Simulation summary

SrScInSnO6 (R3) by r²SCAN+D3(BJ)-ATM -> formation energy -2.6 eV atom⁻¹
orthorhombic Y2C (diyttrium carbide) (Cmcm) by PBEsol -> formation energy -0.2 eV atom⁻¹
tetragonal SnNi6As (P4/mmm) by rev-vdW-DF2 -> formation energy -0.2 eV atom⁻¹
SrAlGaS2Se2 (Ama2) by PET-OMat-S (machine-learned potential) -> formation energy -1.2 eV atom⁻¹